formula & system & method & remark & net Pt deposition per ALD cycle at 300 °C [atoms/nm²] & net Si deposition per ALD cycle at 300 °C [atoms/nm²] \\
\hline
thermal ALD of PtSi on Si-terminated PtSi(011) (axes b < a < c) from Pt(MeCp)(CH3)3, then Si2Cl6, then H2 & doses: 10 Pa for 2 s then 100 Pa for 10 s then 100 Pa for 10 s, with 5 s purges & a mean-field microkinetic model on r2SCAN+rVV10//rev-vdW-DF2 (worse than guessing on published processes) & this model missed its lab check; growth from the precursor alone may be false; the model has no sink for the precursor's carbon, so any that stays limits growth; saturation is unsure, as dense layers rebuild the surface; no growth of PtSi, with solid C favoured; that may be false, as this functional puts deposition too far uphill & 0.00 & 0.00 \\